Computed values

## Hf<sub>4</sub>N<sub>3</sub> in No. 12, neutral N vacancy, N-rich
r2SCAN results
formation energy E<sub>f</sub>: 3.81 eV

## Pb<sub>2</sub>Mn<sub>2</sub>CrO<sub>9</sub> in No. 2, neutral O vacancy, O-rich
r2SCAN+U results
formation energy E<sub>f</sub>: 2.06 eV

## half-Heusler TbNiSb, neutral Ni vacancy, Ni-rich
r2SCAN results
formation energy E<sub>f</sub>: 0.32 eV

## GdGaO3 in Pnma, neutral O vacancy, O-rich
r2SCAN results
formation energy E<sub>f</sub>: 5.76 eV

## Zr<sub>3</sub>SiO<sub>8</sub> in No. 121, neutral O vacancy, O-rich
r2SCAN results
formation energy E<sub>f</sub>: 6.26 eV

## BaGdCuSe3 in Cmcm, neutral Se vacancy, Se-rich
r2SCAN+rVV10 results
formation energy E<sub>f</sub>: 4.06 eV

## Na2Mo2O7 in P-1, neutral O vacancy, O-rich
r2SCAN results
formation energy E<sub>f</sub>: 3.80 eV

## WC-type NbN in No. 187, neutral N vacancy, N-rich
r2SCAN results
formation energy E<sub>f</sub>: 4.69 eV

## Ba<sub>3</sub>In<sub>2</sub>(PO<sub>4</sub>)<sub>4</sub> in No. 14, neutral O vacancy, O-rich
HSE06 results
formation energy E<sub>f</sub>: 4.57 eV

## Si<sub>2</sub>ON<sub>2</sub> in No. 36, neutral O vacancy, O-rich
r2SCAN results
formation energy E<sub>f</sub>: 5.93 eV

## Zr<sub>2</sub>MnFe<sub>3</sub> in No. 166, neutral Fe vacancy, Fe-rich
r2SCAN results
formation energy E<sub>f</sub>: 2.99 eV

## MAX-phase V<sub>2</sub>GaN, neutral Ga vacancy, Ga-rich
r2SCAN results
formation energy E<sub>f</sub>: 1.90 eV